the intermediate in the aqueous cleavage of the In-N bond of [In(OH)3-NH2]⁻ (a cluster model of InN in an alkali) by H3PO4, 3 further explicit waters, etchant at 1 mol/L, a path on which the metal first binds the new group; at this point: with the bond whole and a new group other than water on the metal
functional: B3LYP-D4/C-PCM
In–N distance to the leaving group: 2.269 Å

PH3/Rh(211)
functional: optB88-vdW//rev-vdW-DF2
remark: the same calculation in rev-vdW-DF2 missed its lab check
binding energy to the surface (negative if bound): -1.71 eV

amorphous WO3, OH coverage 4.1 nm⁻² (native WOx model), reaction [C2H3O2]* + Ru(EtCp)2 → EtCp* + [C2H3O2]Ru(EtCp) (Ru(EtCp)2 = bis(ethylcyclopentadienyl)ruthenium) at a full inhibitor layer of acetic acid (bound by AcOH + OH* → C2H3O2* + H2O; 3.4 per nm²), less one molecule per cell,, 10 Pa gas pressure, 1.46 nm² cell
functional: transition-state theory on optB88-vdW//r2SCAN+rVV10
remark: not checked against measurements; a higher saddle may lie on the way; an inhibitor lifts off the surface, over an unknown barrier; from a constrained structure, not a true saddle; its electronic state is in doubt; may be too low, as electrons probably enter the slab's coarsely sampled conduction band; one patch of a glass that a learned potential made; with estimated vibrations
log₁₀ of the net reaction rate per surface site (s⁻¹) at 150 °C, side reactions ignored: -29.4
log₁₀ of the net reaction rate per surface site (s⁻¹) at 250 °C, side reactions ignored: -23.0
log₁₀ of the net reaction rate per surface site (s⁻¹) at 350 °C, side reactions ignored: -18.8

non-crystalline Ta2O5 with 4.7 surface OH groups per square nanometer, bis(acetylacetonato)dioxomolybdenum adsorbed, cell footprint 1.27 nm²
functional: transition-state theory on ωB97M-V//r2SCAN+rVV10
remark: not checked against measurements; one patch of a glass that a learned potential made; the slab has a lower form
Arrhenius parameter E_a of molecular desorption at 250 °C: 1.83 eV
log10 of the rate coefficient for molecular desorption in s⁻¹ at 150 °C: -0.2
log10 of the rate coefficient for molecular desorption in s⁻¹ at 250 °C: 4.0
log10 of the rate coefficient for molecular desorption in s⁻¹ at 350 °C: 6.8
log10 of the rate coefficient for molecular desorption in s⁻¹ at 450 °C: 8.8